Calculated properties

According to RPA@PBEsol//r2SCAN+rVV10, the reaction HCl(g) → HCl(surface, split or whole) on silanol-terminated alpha-quartz SiO2 (0001) surface (9.7 geminal OH/nm²) after a HCl uptake of 0.7 molecules/nm² (1.44 nm² cell) (remark: not checked against measurements) has a coverage-averaged reaction energy, 0 → this coverage of -0.12 eV.